When Cd₂Zn₂PbGeO₈ [No. 25] is calculated with PBE, the ω_max(Γ) of the simulation cell is 667.5 cm^-1.

When In6AlGaSe8 [P-42m] is calculated with PET-OMAD-S (machine-learned potential), the ω_max(Γ) of the simulation cell is 344.6 cm^-1.

When ordered InSb₀.₅P₀.₅ [No. 115] is calculated with PBE, the ω_max(Γ) of the simulation cell is 268.8 cm^-1 and the alloy formation enthalpy from the F4̄3m parent compounds InSb and InP is 51.02 meV/atom.

We ran PBE on ZrTaC₂ [No. 123] and found that its ω_max(Γ) of the simulation cell is 625.0 cm^-1.

We ran PBE on Sn3SiC4 [P-43m] and found that its ω_max(Γ) of the simulation cell is 672.7 cm^-1 and its alloy formation enthalpy from the F4̄3m parent compounds SiC and SnC is 65.94 meV/atom.

We ran PET-OMAD-S (machine-learned potential) on ordered Hf₀.₅Zr₀.₅SiSe₀.₅S₀.₅ [No. 99] and found that its ω_max(Γ) of the simulation cell is 383.4 cm^-1 and its alloy formation enthalpy from the P4mm parent compounds HfZrSi₂S₂ and HfZrSi₂Se₂ is 10.52 meV/atom.

When titanium orthosilicate [No. 31] is calculated with rigid-ion Morse (force field), the ω_max(Γ) of the simulation cell is 956.2 cm^-1.

We ran SevenNet-0 (machine-learned potential) on VInB₂O₆ [No. 148] and found that its ω_max(Γ) of the simulation cell is 1089 cm^-1 and its alloy formation enthalpy from the R3̄c parent compounds InBO₃ and VBO₃ is 2.435 meV/atom.

When ordered Hf₀.₂₅Ti₀.₇₅O₂ [No. 121] is calculated with PBEsol, the ω_max(Γ) of the simulation cell is 788.4 cm^-1.

We ran SevenNet-0 (machine-learned potential) on Sr2CaMgF8 [I4/mmm] and found that its ω_max(Γ) of the simulation cell is 382.5 cm^-1.

We ran MACE-MPA-0 (machine-learned potential) on AgBiMo₂O₈ [No. 82] and found that its ω_max(Γ) of the simulation cell is 831.1 cm^-1.

When HfZrSi2O8 [P2] is calculated with PBEsol, the ω_max(Γ) of the simulation cell is 916.6 cm^-1.

When ordered AgIn₀.₅Ga₀.₅Se₂ [No. 82] is calculated with SevenNet-0 (machine-learned potential), the ω_max(Γ) of the simulation cell is 208.6 cm^-1 and the alloy formation enthalpy from the I4̄2d parent compounds AgGaSe₂ and AgInSe₂ is 1.152 meV/atom.

We ran PBE on yttrium orthoaluminate [No. 167] and found that its ω_max(Γ) of the simulation cell is 738.6 cm^-1.

When ordered Si₀.₂₅Ge₀.₇₅ [No. 115] is calculated with Tersoff (force field), the ω_max(Γ) of the simulation cell is 434.2 cm^-1 and the enthalpy of mixing ΔH_mix with respect to pure Fd3̄m germanium and Fd3̄m silicon is 6.123 meV/atom.

When ordered Al₀.₂₅Ga₀.₇₅Sb [No. 215] is calculated with PET-MAD-S 1.6 (machine-learned potential), the ω_max(Γ) of the simulation cell is 311.6 cm^-1 and the alloy formation enthalpy from the F4̄3m parent compounds GaSb and AlSb is 4.061 meV/atom.

We ran PBEsol on Ti₂SnO₆ [No. 21] and found that its ω_max(Γ) of the simulation cell is 959.2 cm^-1.

We ran PET-MAD-S 1.6 (machine-learned potential) on Si₇C [No. 215] and found that its ω_max(Γ) of the simulation cell is 596.5 cm^-1 and its enthalpy of mixing ΔH_mix with respect to pure Fd3̄m carbon and Fd3̄m silicon is 164.4 meV/atom.

We ran PET-OMat-S (machine-learned potential) on ZnCdV2O7 [C2] and found that its ω_max(Γ) of the simulation cell is 875.1 cm^-1 and its alloy formation enthalpy from the C2/m parent compounds Zn₂V₂O₇ and Cd₂V₂O₇ is 7.591 meV/atom.

When Na3LiF4 [Pm-3m] is calculated with PET-MAD-S 1.6 (machine-learned potential), the ω_max(Γ) of the simulation cell is 354.2 cm^-1.

We ran MACE-MPA-0 (machine-learned potential) on HfNbZrTiO₈ [No. 82] and found that its ω_max(Γ) of the simulation cell is 672.4 cm^-1.

We ran r2SCAN on Ca₂SiCO₆ [No. 155] and found that its ω_max(Γ) of the simulation cell is 1390 cm^-1 and its alloy formation enthalpy from the R3̄c parent compounds CaCO₃ and CaSiO₃ is 28.44 meV/atom.

We ran LDA on Sb4Se3Te2S [Pm] and found that its ω_max(Γ) of the simulation cell is 221.0 cm^-1 and its alloy formation enthalpy from the P2/m parent compounds Sb₄Se₃Te₃ and Sb₄Se₃S₃ is 19.43 meV/atom.

We ran PBEsol on β-quartz germanium dioxide [No. 180] and found that its ω_max(Γ) of the simulation cell is 1005 cm^-1.